Simulation summary

At the DFT (r2SCAN) level, an O atom (bonded to 4 Zn; 3.11 Å from the defect) at an O vacancy holding one H (charge -1; as H on metal; the missing O was bonded to 1 Ga and 3 Zn; nearest metals Zn at 1.8 Å, Zn at 1.9 Å, Ga at 2.3 Å, Zn at 2.4 Å and Zn at 3.3 Å) in a-Ga-Zn-O (cation ratio Ga:Zn = 1:2) (remark: not checked against measurements; a learned potential made the glass; metals trap two of the electrons, and in HSE06 such forms are almost never as stable as charge +1; includes a lasting rearrangement of the glass; without the cell's charged background, about 0.2 eV higher per unit of positive charge; with the core hole its sign may differ) shows an O 1s binding energy shift in the initial-state approximation, relative to the O mean in the pristine film of -0.09 eV and an O 1s BE shift (initial state only, same atom, defective minus pristine) of 0.01 eV.
At the DFT (r2SCAN) level, an O atom (bonded to 1 In and 2 Ga; 1.82 Å from the defect) at interstitial H (charge +1; as a hydroxyl; nearest metals Ga at 2.4 Å, In at 2.6 Å, Ga at 2.8 Å, Ga at 2.9 Å and In at 3.0 Å) in a-In-Ga-O (cation ratio In:Ga = 2:1) (remark: not checked against measurements; a learned potential made the glass; without the cell's charged background, about 0.2 eV higher per unit of positive charge; with the core hole its sign may differ) shows an O 1s binding energy shift in the initial-state approximation, relative to the O mean in the pristine film of 0.56 eV and an O 1s BE shift (initial state only, same atom, defective minus pristine) of 0.27 eV.
At the DFT (r2SCAN) level, an O atom (bonded to 4 Zn; 3.99 Å from the defect) at interstitial H (charge +1; as a hydroxyl; nearest metals Zn at 2.4 Å, Zn at 2.4 Å, Zn at 2.6 Å, Ga at 2.8 Å and Zn at 2.8 Å) in amorphous multicomponent oxide with In, Ga and Zn cations in a mole ratio of 1:3:6 (remark: not checked against measurements; a learned potential made the glass; includes a lasting rearrangement of the glass; without the cell's charged background, about 0.2 eV higher per unit of positive charge; with the core hole its sign may differ) shows an O 1s binding energy shift in the initial-state approximation, relative to the O mean in the pristine film of 0.10 eV and an O 1s BE shift (initial state only, same atom, defective minus pristine) of -0.07 eV.
According to DFT (r2SCAN), an O atom (bonded to 3 Ga; 3.68 Å from the defect) at interstitial H (charge +1; as a hydroxyl; nearest metals Ga at 2.4 Å, Zn at 2.7 Å, Ga at 2.8 Å, Zn at 2.8 Å and Ga at 3.4 Å) in a-Ga-Zn-O (cation ratio Ga:Zn = 1:1) (remark: not checked against measurements; a learned potential made the glass; without the cell's charged background, about 0.2 eV higher per unit of positive charge; with the core hole its sign may differ) has an O 1s binding energy shift in the initial-state approximation, relative to the O mean in the pristine film of 0.18 eV and an O 1s BE shift (initial state only, same atom, defective minus pristine) of 0.04 eV.
At the DFT (r2SCAN) level, an O atom (bonded to 3 In and 1 Ga; 2.65 Å from the defect) at interstitial H (charge -1; as H on metal; nearest metals In at 1.8 Å, Ga at 2.3 Å, Ga at 2.5 Å, In at 3.0 Å and In at 3.1 Å) in a-In-Ga-O (cation ratio In:Ga = 1:2) (remark: not checked against measurements; a learned potential made the glass; usually not the lowest form at this charge; without the cell's charged background, about 0.2 eV higher per unit of positive charge; with the core hole its sign may differ) shows an O 1s binding energy shift in the initial-state approximation, relative to the O mean in the pristine film of 0.07 eV and an O 1s BE shift (initial state only, same atom, defective minus pristine) of -0.51 eV.
According to DFT (r2SCAN), an O atom (bonded to 2 In, 1 Ga and 1 Zn; 3.05 Å from the defect) at interstitial H (charge +1; as a hydroxyl; nearest metals Ga at 2.5 Å, In at 2.7 Å, In at 2.9 Å, Zn at 3.1 Å and Ga at 3.1 Å) in amorphous multicomponent oxide with In, Ga and Zn cations in a mole ratio of 2:3:1 (remark: not checked against measurements; a learned potential made the glass; without the cell's charged background, about 0.2 eV higher per unit of positive charge; with the core hole its sign may differ) has an O 1s binding energy shift in the initial-state approximation, relative to the O mean in the pristine film of 0.33 eV and an O 1s BE shift (initial state only, same atom, defective minus pristine) of 0.14 eV.
According to DFT (r2SCAN), an O atom (bonded to 3 In; 2.78 Å from the defect) at interstitial H (charge -1; as a hydroxyl; nearest metals Ga at 2.5 Å, In at 2.6 Å, In at 2.6 Å, Ga at 2.6 Å and In at 3.1 Å) in amorphous In-Ga-Zn oxide (In:Ga:Zn = 3:1:1) (remark: not checked against measurements; a learned potential made the glass; metals trap two of the electrons, and in HSE06 such forms are almost never as stable as charge +1; without the cell's charged background, about 0.2 eV higher per unit of positive charge; with the core hole its sign may differ) has an O 1s binding energy shift in the initial-state approximation, relative to the O mean in the pristine film of -0.65 eV and an O 1s BE shift (initial state only, same atom, defective minus pristine) of 0.28 eV.